Calculated properties

| compound | space group | theory | result |
|---|---|---|---|
| orthorhombic Ag5Zn6Ga | Immm | r²SCAN | elastic constant C11 136 GPa; elastic constant C12 100 GPa; elastic constant C13 71.6 GPa; elastic constant C22 99.7 GPa; elastic constant C23 96.4 GPa; elastic constant C33 137 GPa |
| tetragonal Y2RhIr4Ge3 | P-4m2 | r²SCAN | dNN(Ir–Ge) 2.39 Å; dNN(Rh–Ir) 2.51 Å; dNN(Y–Ge) 3.15 Å |